a-SiO₂ with 4.1 surface OH sites per nm², band of the symmetric Si-Cl stretch of Cl bonded to Si (mixed with the skeletal bend at Si bonded to C, two Cl and O; one mode per cell) at the reacting site before the step O-H* + O-Si(nPr)Cl2* → (O)2Si(nPr)Cl* + HCl (earlier: Si(nPr)Cl3 binds at O-H and loses Cl as HCl), 1.5 nm² cell by r2SCAN+rVV10 (remark: one small patch, and a learned potential made the glass; less sure, as it couples to atoms that were held) -> share of the named motion in the band 61 %